First-principles data

Compound  Case  Functional  Remark  Result
SiH-covered Rh(211)  periodic surface cell of 1.07 square nanometres  r2SCAN+rVV10//rev-vdW-DF2  the slab's lower magnetic state isn't used  mean energy of formation per adsorbate from SiH₄(g) and H₂(g) at 0.9 per nm² -2.93 eV; mean energy of formation per adsorbate from SiH₄(g) and H₂(g) at 3.7 per nm² -2.84 eV; mean energy of formation per adsorbate from SiH₄(g) and H₂(g) at 5.6 per nm² -2.65 eV; mean energy of formation per adsorbate from SiH₄(g) and H₂(g) at 7.5 per nm² -2.43 eV; mean energy of formation per adsorbate from SiH₄(g) and H₂(g) at 9.4 per nm² -2.29 eV; mean energy of formation per adsorbate from SiH₄(g) and H₂(g) at 11.2 per nm² -2.16 eV
pristine W(110)  reaction [C2H3O2]* + Hf(NO3)4 → NO3* + [C2H3O2]Hf(NO3)3* at a full inhibitor layer of acetic acid (bound by AcOH → C2H3O2* + ½ H2; 7.4 per nm²), 1.48 nm² periodic slab model  r2SCAN+rVV10  not checked against measurements; from a constrained structure, not a true saddle; the adsorbed precursor is ionized, so this holds only at about one per cell  transition-state energy relative to the adsorbed state 4.28 eV
bare Ru(0001) surface  surface Ru atom (bonded to 9 Ru, and to Si of the adsorbate; level with the adsorbate-free surface's top heavy atom; one of 2 alike) beside reacted SiI4 (split into Si (on Ru) and 4 × I (on Ru)), at a coverage of 0.99/nm²  r2SCAN+rVV10  other products may be lower  d_min(Ru–Ru) 2.57 angstrom; maximum Ru–Ru bond length 2.82 angstrom; distance from surface Ru to the bonded Si atom of the adsorbate 2.30 angstrom
otherwise H-covered Si(001)-2×1, with one Ga atom in the nearest like top site that isn't bonded to the site  reaction Ge2H6(g) → GeH3* + GeH3* (dissociative adsorption) at the two atoms of one dimer (bare Si and bare Si), no H on Ga, 2.36 nm² cell  HSE06-D3(BJ)//r2SCAN+rVV10  not checked against measurements  adsorption energy before reaction (negative if bound) -0.85 eV; energy change on going from the separated reactants to the product -2.91 eV
a-HfO₂ with a surface OH coverage of 6.7 per nm²  tetrakis(dimethylamido)hafnium adsorbed on a full inhibitor layer of ethanethiol (bound by EtSH + OH* → C2H5S* + H2O; 3.3 per nm²), less one molecule per cell,, 1.19 nm² periodic slab model  r2SCAN+rVV10  not checked against measurements; one patch of a glass that a learned potential made  molecular adsorption energy (negative if bound) -1.25 eV
the gas-phase dissociative ionization e⁻ + MgCp → Mg⁺ + Cp + 2 e⁻  -  PBE0-D3(BJ)//ωB97X-D3(BJ)  not checked against measurements  0 K thermochemical threshold energy 9.57 eV
electron-induced loss of a singly charged fluorine cation from gas-phase SiF₂(SH) leaving neutral SiF(SH) and 2 free electrons  -  CCSD(T)//ωB97X-D3(BJ)  not checked against measurements  0 K thermochemical threshold energy 21.94 eV
a-InGaZnO₄ at a low density of 4.75 g/cm³  O atom (bonded to 1 In and 2 Zn at 1.82 to 2.06 Å), defect-free, melt-quenched sample 5  r2SCAN with semicore states  such values missed their lab check; a learned potential made the glass  ¹⁷O quadrupole coupling constant (C_Q) 3.64 MHz